{"formula": "adsorbate-free TiC(100)", "case": "ordered monolayer of the thiol C8H18S (R-SH → RS* + ½ H2, R = octyl), 1-molecule cell, 5.36 molecules/nm²", "xc": "BEEF-vdW on rev-vdW-DF2 geometries", "remark": "this kind of calculation missed its lab check; such changes were mostly too negative", "work function change upon coating [eV]": -2.00}
{"formula": "breaking of the Hf–O bond of cluster Hf(OH)3–OZr(OH)3 (model of doped or mixed HfO2) by HF2⁻ ions in water", "case": "3 extra explicit H2O, [etchant] = 1 M, incoming ligand coordinates to the metal first", "xc": "LC-ωPBE-D3(BJ)/SMD//B3LYP-D4", "remark": "this method missed its lab check; includes the metal's uptake of water; the metal may hold too few waters; forms with a further bridge, which can be much lower, were left out", "G(product complex) − G(separated reactants) at 25 °C [kJ/mol]": -149.8}
{"formula": "Si0.5Ge0.5(100) p(2×2) buckled-dimer surface with 19.6 O atoms nm⁻² adsorbed on the initially clean surface", "case": "removal of one surface atom as SiO(g), cell area 1.23 nm²", "xc": "rev-vdW-DF2//r2SCAN+rVV10", "remark": "not checked against measurements; a rebuilt layer, which a real surface needn't reach; an upper bound; one random arrangement of the alloy", "removal energy at the easiest site found, with any ligands taken from the surface [eV]": 4.62}
{"formula": "clean m-HfO2(001)", "case": "surface Hf atom (bonded to 6 O, and to O of the adsorbate; 1.0 Å below the adsorbate-free surface's top heavy atom) beside reacted Si(OEt)4 (split into C6H15O3Si (on Hf and O) and C2H5O (on Hf)), surface coverage 0.95 nm⁻²", "xc": "HSE06 ΔSCF on r2SCAN+rVV10 geometries", "remark": "its lab check passed, but had no case like this; the surface is metastable, as it has a lower form; its calibration, in a metal, may not carry over; other products may be lower; less sure for a transition metal in a compound", "binding energy Eb of the hafnium 4f7/2 level with respect to the vacuum level of the surface without adsorbates (calibrated to one measured line) [eV]": 21.94}
{"formula": "surface obtained from the bare (111) face of bixbyite-structured Y2O3 by exchanging 1.5 O per nm² for 2 Br apiece", "case": "cell area 1.94 nm²", "xc": "r2SCAN+rVV10", "mean Bader charge of added Br bonded to 3 Y [e]": -0.76, "d_Br-Y (avg.), added Br bound to 3 Y [Å]": 2.984}
{"formula": "wurtzite CdSe (P63mc) with Al on 1.39% of the Cd sites (2.4×10²⁰ cm⁻³)", "case": "periodic array of neutral dopants, at the undoped r2SCAN+rVV10 lattice, no spin-orbit coupling", "xc": "TASK on r2SCAN geometries", "remark": "the same calculation in HSE06 missed its lab check", "theoretical energy gap change due to doping, between the band edges of host character [eV]": -0.016}
{"formula": "ligand-exchange pathway from MoH3Cl + AlH3 to MoH4 + AlH2Cl in the gas phase", "xc": "collision-limit rate theory on PW6B95-D3(BJ)//ωB97X-D3(BJ)", "remark": "not checked against measurements; no saddle was found, and the real rate may be far lower; the pair may be trapped as a complex", "upper-bound log₁₀[k∞(100 °C)/(cm³ molec⁻¹ s⁻¹)]": -9.6, "upper-bound log₁₀[k∞(200 °C)/(cm³ molec⁻¹ s⁻¹)]": -9.6, "upper-bound log₁₀[k∞(300 °C)/(cm³ molec⁻¹ s⁻¹)]": -9.6, "upper-bound log₁₀[k∞(400 °C)/(cm³ molec⁻¹ s⁻¹)]": -9.6}
{"formula": "adsorbate-free Ni(111) surface", "case": "ordered monolayer of the thiol C8H18S (R-SH → RS* + ½ H2, R = octyl), 1-molecule cell, 4.81 molecules/nm²", "xc": "optB88-vdW on rev-vdW-DF2 geometries", "remark": "not checked against measurements; uncertain by about 0.2 μB", "adsorption-induced change in the spin magnetic moment of the ferromagnetic slab [μB per molecule]": -0.4}
{"formula": "amorphous In-Ga-Zn oxide (In:Ga:Zn = 3:2:1)", "case": "O atom (bonded to 2 In and 1 Ga; 3.78 Å from the defect) at an O vacancy holding two H (charge +2; as one H on metal and a hydroxyl; the missing O was bonded to 2 In and 2 Ga; nearest metals Ga at 1.7 Å, In at 2.3 Å, In at 2.4 Å, Ga at 2.6 Å and In at 3.5 Å)", "xc": "LAK on r2SCAN geometries", "remark": "such values missed their lab check; a learned potential made the glass", "electric quadrupole coupling constant C_Q of the O-17 nucleus [MHz]": 5.18}
{"formula": "zirconium monocarbide (ZrC)", "sg": "Fm-3m", "case": "iridium interstitial (Ir(i))", "xc": "PBEsol on r2SCAN geometries", "remark": "not checked against measurements; it pushes an atom of C off its site", "E_sol(Ir) vs. bulk Ir [eV]": 7.00}
{"formula": "aqueous oxidation of the Si-Si bond of Si(NH2)3-SiH3 (a cluster model of silicon-rich nitride) by peracetic acid", "case": "3 more waters included explicitly, 1 mol dm⁻³ etchant, oxidation proceeds stepwise", "xc": "ωB97M-V/SMD//B3LYP-D4", "remark": "this method missed its lab check", "gas-phase electronic contribution to the activation free energy at 25 °C [kJ/mol]": -18.5, "continuum solvation contribution to ΔG‡ at 25 °C [kJ/mol]": -14.5, "zero-point vibrational energy (ZPVE) contribution to the Gibbs energy of activation at 25 °C [kJ/mol]": 13.4, "thermal enthalpy contribution to the Gibbs free energy of activation at 25 °C [kJ/mol]": -1.7, "contribution of the entropy of activation to ΔG‡ at 25 °C (−TΔS‡) [kJ/mol]": 57.1}
{"formula": "α-cristobalite SiO2 (101) with silanol number αOH = 4.9 nm⁻² (single silanols)", "case": "O atom (in C8H24N4O3Ta; bonded to C, O and Ta) of the adsorbed product of the step O-Ta(NMe2)4* + O3 → O-Ta(NMe2)3(NMeCH2-OOOH)* (earlier: Ta(NMe2)5 binds at O-H and loses NMe2 as HNMe2), surface coverage 0.61 nm⁻²", "xc": "HSE06 ΔSCF on r2SCAN+rVV10 geometries", "remark": "not checked against measurements; the product may have lower forms; less sure, as electrons probably drifted into a level that the hole pulls down", "ΔBE(O 1s) vs. O bonded to O in O3(g) [eV]": -2.72}
{"formula": "dinickel silicide (Ni2Si)", "sg": "Pnma", "case": "iron diffusing by the vacancy mechanism, at a Ni lattice site with a paired Ni vacancy, cell axes ordered b < a < c", "xc": "PBEsol on r2SCAN geometries", "remark": "not checked against measurements", "Eb(solute–vacancy), with Eb > 0 for attraction [eV]": -0.01}
{"formula": "P-4m2 Si3Ge with 7.5×10²⁰ Cd atoms/cm³ occupying 6.25% of the Ge positions", "case": "ordered alloy phase, periodic dopants in the neutral charge state, undoped r2SCAN lattice vectors, spin-orbit effects omitted", "xc": "HSE06 on r2SCAN geometries", "remark": "not checked against measurements; unreliable, as the coarse k-mesh may polarize the carriers falsely; its carriers are neither clearly free nor bound", "magnetic moment per dopant atom [μ_B]": 0.96, "local magnetic moment of Cd [μ_B]": 0.09, "magnetization on the sites adjacent to Cd [μ_B]": 0.19}
{"formula": "Cl-passivated 2×1 Si(100) surface with each dimer atom capped by a single Cl", "case": "one impact of a neutral 25 eV Ne atom, normal-incidence trajectory, lateral offset 1.91 Å from Si (1.2 Å below top) and 0.14 Å from Si (2.5 Å below top), T = 0 K, depths from the top host atom (positive into the slab)", "xc": "r2SCAN molecular dynamics", "remark": "one trajectory, not a mean", "potential energy gain after 0.8 fs [eV]": 0.00, "potential energy gain after 5 fs [eV]": 0.07, "potential energy gain after 9.3 fs [eV]": 0.25, "potential energy gain after 13.5 fs [eV]": 0.37, "potential energy gain after 17.7 fs [eV]": 0.27, "potential energy gain after 21.9 fs [eV]": 0.34}
{"formula": "hydroxylated α-Al2O3(0001), with 15.3 bridging OH per nm²", "case": "surface O atom (bonded to 2 Al, and to V of the adsorbate; accepting an H bond from O; 0.1 Å above the adsorbate-free surface's top heavy atom) beside the adsorbed product of the step O-H* + VO(OiPr)3 → O-VO(OiPr)2* + iPrOH, coverage 0.73 per nm²", "xc": "r2SCAN on r2SCAN+rVV10 geometries", "remark": "the product may have lower forms", "ground-state Bader charge of O [e]": -1.26, "QTAIM charge of O in the presence of the core hole, including the hole's charge [e]": -0.80}
{"formula": "m-zirconium dioxide", "case": "pair made of a substitutional lanthanum impurity at the zirconium site and a substitutional niobium impurity at the zirconium site (La(Zr)–Nb(Zr)), charge +1, spin 1/2, about C1 symmetry, nucleus: O with 1 O at 2.10 Å and 4 Zr at 2.21 to 2.51 Å, with the most spin", "xc": "r2SCAN on HSE06 geometries", "remark": "a lower, rearranged state exists; in a test radical the isotropic part was over 25% off the all-electron value", "Fermi contact hyperfine coupling a_iso of ¹⁷O [MHz]": -93.8, "electron–nuclear dipolar coupling constant T for ¹⁷O (A∥ = A_iso + 2T) [MHz]": -73.7}
{"formula": "amorphous In-Ga-Zn-O (In:Ga:Zn = 1:3:6)", "case": "Zn atom (bonded to 4 O; 2.41 Å from the defect) at interstitial H (charge +1; as a hydroxyl; nearest metals Zn at 2.2 Å, Zn at 2.4 Å, Ga at 2.4 Å, In at 2.7 Å and Zn at 2.8 Å)", "xc": "LAK on r2SCAN geometries", "remark": "such values missed their lab check; a learned potential made the glass", "zinc-67 quadrupolar coupling C_Q [MHz]": -15.9}
{"formula": "amorphous In2O3", "case": "O atom (bonded to 4 In; 2.96 Å from the defect) at an O vacancy (charge +2; the missing O was bonded to 3 In; nearest metals In at 2.0 Å, In at 2.1 Å, In at 2.2 Å, In at 3.4 Å and In at 3.6 Å)", "xc": "r2SCAN meta-GGA", "remark": "such values missed their lab check; a learned potential made the glass", "electric quadrupole coupling constant C_Q of the O-17 nucleus [MHz]": -3.85, "quadrupole asymmetry parameter η": 0.62}
{"formula": "amorphous In-Ga-Zn-O (In:Ga:Zn = 1:4:1)", "case": "O atom (neighbours Zn at 1.92 Å (which has 3 O), In at 1.99 Å (5 O), In at 2.15 Å (6 O); 2.84 Å from the defect) at interstitial H (charge -1; as H on metal; nearest metals Zn at 1.7 Å, Zn at 1.7 Å, Ga at 2.6 Å, Ga at 3.1 Å and In at 3.3 Å)", "xc": "LAK on r2SCAN geometries", "remark": "such values missed their lab check; a learned potential made the glass; usually not the lowest form at this charge", "electric quadrupole coupling constant C_Q of the O-17 nucleus [MHz]": 4.27, "quadrupole asymmetry parameter η": 0.81}
{"formula": "gas-phase dissociative electron attachment e⁻ + Cu(nacnac)(CNMe) → Cu(CNMe) + nacnac⁻", "case": "CNMe: methyl isocyanide, nacnac: N,N'-dimethyl-2,4-pentanediiminato", "xc": "ωB97M-V//ωB97X-D3(BJ)", "remark": "not checked against measurements", "reaction threshold energy from thermochemistry at 0 K [eV]": 2.51}
{"formula": "Ga_Mg-doped MgZnO2 (Pmc21) at 12.5% site fraction, 2.6×10²¹ Ga/cm³", "case": "ordered alloy phase, periodic dopants in the neutral charge state, undoped r2SCAN lattice vectors, spin-orbit effects omitted", "xc": "HSE06 on r2SCAN geometries", "remark": "not checked against measurements", "electron Fermi energy (EF − Ec) with the donors replaced by host atoms and their electrons compensated by jellium [eV]": 1.692}
{"formula": "Rh(Me-amd)(CO)2 adsorbed on Rh(111) precovered with 5.7 NH per nm²", "case": "1.57 nm² cell, Me-amd: N,N'-dimethylacetamidinate", "xc": "rev-vdW-DF2", "d_min(Rh_ads-Rh_surf) [Å]": 2.60, "shortest C–Rh bond length between adsorbate and surface [Å]": 1.92, "Rh-N bond length of the adsorbed species [Å]": 2.10, "longest C-N bond length in the adsorbate [Å]": 1.45, "longest Rh-C bond length in the adsorbate [Å]": 2.54, "d_C–C of the adsorbed species [Å]": 1.50}
{"formula": "reaction 1/2 [Cu(iPr-amd)]2(g) + 1/2 [Al(N(CH3)2)3]2(g) + 1/2 H2(g) → Cu(s) + Al(N(CH3)2)2(iPr-amd)(g) + HN(CH3)2(g)", "case": "iPr-amd: N,N'-diisopropylacetamidinate", "xc": "ωB97M-V with measured sublimation enthalpies", "remark": "this method missed its lab check", "ΔH_rxn(298 K) [eV]": -0.61}
{"formula": "amorphous ternary oxide containing gallium and zinc in a mole ratio of 1 to 1", "case": "O atom (bonded to 1 Ga and 2 Zn at 1.81 to 1.97 Å), quenched structure 3, no defects", "xc": "LAK on r2SCAN geometries", "remark": "such values missed their lab check; a learned potential made the glass; the sign means little, as η is near 1", "electric quadrupole coupling constant C_Q of the O-17 nucleus [MHz]": -5.01}
{"formula": "free-standing (001) slab of polar orthorhombic (Pca21) HfO2 with 6 cation layers", "case": "c-axis polarization, 1×2 cell (52 Å²) containing 1 O vacancy and 2 Sc in place of Hf, the dopants in the outermost cation plane on the P+ side, with 2 OH⁻ adsorbed on P+ and 2 H⁺ on P−", "xc": "r2SCAN+rVV10", "remark": "not checked against measurements", "mean change on doping in the bond vectors of cation layer 1, counted from the polarization's positive face [Å]": 0.41, "mean change on doping in the bond vectors of cation layer 2, counted from the polarization's positive face [Å]": 0.18, "mean change on doping in the bond vectors of cation layer 3, counted from the polarization's positive face [Å]": 0.04, "mean change on doping in the bond vectors of cation layer 4, counted from the polarization's positive face [Å]": 0.01, "mean change on doping in the bond vectors of cation layer 5, counted from the polarization's positive face [Å]": 0.01, "mean change on doping in the bond vectors of cation layer 6, counted from the polarization's positive face [Å]": 0.00}
{"formula": "diamond-cubic germanium", "case": "pair made of indium at a substitutional site and nitrogen at a substitutional site (In(Ge)–N(Ge)), at the measured lattice, charge 0, atom: N with 3 Ge at 2.06 Å and 1 In at 2.34 Å, part of the defect", "xc": "r2SCAN ΔSCF", "remark": "such values missed their lab check; one k-point can split like atoms by about 0.3 eV", "N 1s initial-state CLS vs. N_Ge (q = -1) [eV]": 1.34}
{"formula": "amorphous InGaZnO4 with 6.9 OH per nm²", "case": "gain peak (mostly the bend of OH bonded to Ga and In; the lower in wavenumber of 2 such) in the infrared difference spectrum (after less before, reacting groups only, field normal to the surface, 20 cm-1 line width) of the step O-H* + O-WF5* → (O)2WF4* + HF (earlier: WF6 binds at O-H and loses F as HF), 1.2 nm² cell", "xc": "r2SCAN+rVV10", "remark": "not checked against measurements; one small patch, and a learned potential made the glass; the product may have lower forms", "increase in infrared intensity per cell (equivalent single line of the same height) [km/mol]": 2.5}
{"formula": "Al(CH3)3* → Al(CH3)2* + CH3* step on acac-precovered Ru(0001) (2.5 acac nm⁻²)", "case": "1.59 nm² cell, acac: acetylacetonate", "xc": "RPBE//rev-vdW-DF2", "remark": "the barrier may be too low, as DFT didn't follow the whole path; any barrier to entering the layer is left out; the saddle is mainly another motion than the bond's breaking", "ETS relative to the gas-phase reactant [eV]": 0.28}
{"formula": "OH⁻-mediated Si–N bond breaking in the Si(NH2)2(OH)-NHSiH3 cluster model of silicon nitride in water", "case": "2 added explicit waters, c(etchant) = 1 mol/L, along the associative path", "xc": "LC-ωPBE-D3(BJ)/SMD//B3LYP-D4", "remark": "this method missed its lab check", "Gibbs free energy of the reactant complex relative to the separated reactants at 25 °C [kJ/mol]": -1.2, "relative Gibbs energy of TS1 (Si-O bond forming and H transfer, 25 °C, separated reactants taken as zero) [kJ/mol]": 64.2, "Gibbs free energy change for forming the intermediate adduct from the separated reactants at 25 °C [kJ/mol]": 22.1, "relative Gibbs energy of TS2 at 25 °C (Si-N cleavage and 2 H transfers, separated reactants set to zero) [kJ/mol]": 53.5, "G(product complex) − G(separated reactants) at 25 °C [kJ/mol]": -25.1}
{"formula": "zinc-blende cadmium telluride", "case": "substitutional titanium impurity at the cadmium site (Ti(Cd))", "xc": "HSE06 hybrid DFT", "remark": "this method missed its lab check", "highest stable charge state [e]": 1, "minimum stable charge state [e]": 0.00}
{"formula": "bare Pt(111) slab", "case": "Cl atom (in Cl3Si; bonded to Si; one of 3 alike) of reacted Si2Cl6 (split into Cl3Si (on Pt), Cl2Si (on Pt) and Cl (on Pt)), surface coverage 0.94 nm⁻²", "xc": "r2SCAN+rVV10", "remark": "other products may be lower", "d_Cl-Si [Å]": 2.05, "height z (z = 0 at the top heavy atom of the adsorbate-free surface) [Å]": 3.3}